First-principles data

crystal  case  functional  lattice parameter a [Å]  c-axis length [Å]  average nearest-neighbor distance at the 3-coordinate dopant site [Å]  volume change per atom [%]
alpha-Ta2C  iridium replacing tantalum (IrTa), 8.33% Ir  r²SCAN  3.110  4.873  2.238  -1.448